Computed values

RuIrNi$_4$Al$_2$C (P4mm), 1:1 superlattice
functional: PET-OMat-S (machine-learned potential)
volume: 11.8 Å³ per atom

SrYLuH$_8$ (Pmmm), 1:1 superlattice
functional: PET-OMAD-S (machine-learned potential)
volume: 13.7 Å³ per atom

Ag$_2$BrI, two-dimensional crystal, bilayer, 180° twist, I on top of Br
functional: SCAN
calculated smallest direct gap: 1.553 eV

Sr3Ca3Sn2O (P3m1), 1 + 1 superlattice
functional: SOGGA
volume: 28.3 Å³ per atom

Y$_4$AlGaSn$_4$ (Pmmn), 2:2 superlattice
functional: PET-OMat-S (machine-learned potential)
volume: 25.7 Å³ per atom

ZrTi$_2$NiSi$_4$ (Pm)
functional: r2SCAN
lattice constant a: 4.905 Å
lattice constant b: 3.684 Å
lattice constant c: 6.963 Å
density: 4.782 g/cm³
mean distance to the nearest neighbour: 2.415 Å
β of the conventional cell: 98.91 °

In2AsP (P4/mmm), 1 + 1 superlattice
functional: HSE06
remark: doubtful: it includes the strain energy of another functional's geometry
formation energy: -0.04 eV per atom

MnP-type PdSi (Pnma)
functional: SOGGA
calculated band gap: 0.00 eV
observed: band gap 0 eV (B31, a metal, no gap)